HSE06 run on tetragonal BeAg₂SnSe₄ in I4̄, Bi_Se, 1 in 16 finished: calculated widest gap near the Fermi level = 0.624 eV, calculated gap between filled and empty levels = 0.624 eV, net spin moment of the cell = 1 μB, largest spin moment on one atom = 0.217 μB
HSE12s run on TiNbSi2As2 in P4mm finished: density of states within about 0.4 eV of the Fermi level = 0.244 states/eV per atom
PBEsol run on βII-dilithium manganese silicate, Fe_Mn, 1 in 4 finished: net spin moment of the cell = 19 μB, largest spin moment on one atom = 4.085 μB
BEEF-vdW run on Mg6InBi5 in P-1, (010) surface, 6.5 Å film (remark: doubtful: it includes the strain energy of another functional's geometry) finished: surface energy = 0.47 J/m²